Calculations on an Al atom (in C2H6Al; bonded to 2 C, and to 2 O of the surface) of the adsorbed product of the step O-SiMe3* + AlMe3 → O-AlMe2* + SiMe4 (earlier: SiMe3(NMe2) binds at O-H and loses NMe2 as HNMe2) on hydroxylated α-Al$_2$O$_3$(0001) slab carrying 15.3 bridging OH groups per square nanometer of surface (coverage 0.73 per nm²) with r²SCAN ΔSCF on r²SCAN+rVV10 geometries (remark: not checked against measurements; the product may have lower forms) yield an Al 2p3/2 XPS binding energy relative to that of Al with 3 C neighbours in trimethylaluminium vapour of -2.10 eV, an initial-state part of the Al 2p3/2 shift (relative to Al bonded to 3 C in gaseous AlMe3) of -1.06 eV and a final-state (screening) part of the Al 2p3/2 shift (relative to Al bonded to 3 C in gaseous AlMe3) of -1.04 eV.